First-principles data

Within LDA, rhombohedral Ag2Cl6InTl in R-3, rhombohedral is found to have a formation energy of -0.94 eV/atom.